{"compound": "CoInCu", "space_group": "P3m1", "method": "DFT-PBE", "net magnetization [μ_B/atom]": 0.00}
{"compound": "Tl2LiFeF6", "space_group": "P-3m1", "method": "HSEsol", "net magnetization [μ_B/atom]": 0.50}
{"compound": "PdCo2RuGe2", "space_group": "P-6m2", "method": "DFT-PBE", "remark": "doubtful", "net magnetization [μ_B/atom]": 0.40}
{"compound": "CsCrBr3", "space_group": "C2/m", "system": "on the lattice of CsCrCl3", "method": "DFT-PBEsol", "net magnetization [μ_B/atom]": 0.80}
{"compound": "YV8Fe4", "space_group": "Fmmm", "method": "DFT-PBE", "net magnetization [μ_B/atom]": 0.00}
{"compound": "MnNiZn2Te4", "space_group": "Pmm2", "system": "-1% (001) biaxial strain", "method": "DFT-PBE", "remark": "doubtful: the k-mesh, or the interpolation on it, may be too coarse", "net magnetization [μ_B/atom]": 0.42}
{"compound": "VNBr", "space_group": "Cmmm", "system": "at 6 GPa", "method": "optB86b-vdW", "net magnetization [μ_B/atom]": 0.16}
{"compound": "rutile-type chromium(IV) oxide", "method": "PBEsol+U", "net magnetization [μ_B/atom]": 0.67, "expt.": "saturation moment per atom = 0.677 μB (extrapolated to 0 K)"}